DFT results

hexagonal Nb2Zr3Ge3 (No. 193) / HSE12 / density of states within about 0.4 eV of the Fermi level: 0.401 states/eV per atom